Cs2P2Se6Sn (P21/c) by vdW-DF3-opt2 -> ΔHf -0.6 eV per atom